With r2SCAN, we obtain for Os on Hf's site in monoclinic HfO2 (P21/c) (net spin 1 μB at charge -3 and 0 μB at charge -4, in a metastable form at charge -3) (remark: one charge is never the lowest (negative U); such values missed their lab check) a ΔE_rel at q = -3, initial geometry q = -4 of 0.87 eV, a Huang–Rhys S of the final charge state -3 after a vertical transition at the geometry of charge state -4 of 22, an effective vibrational quantum ħΩ at charge -3 along the generalized coordinate Q between charge states -3 and -4 of 32 meV, a ΔE_rel at q = -4, initial geometry q = -3 of 0.85 eV, a Huang–Rhys S of the final charge state -4 after a vertical transition at the geometry of charge state -3 of 21 and an effective vibrational quantum ħΩ at charge -4 along the generalized coordinate Q between charge states -3 and -4 of 33 meV.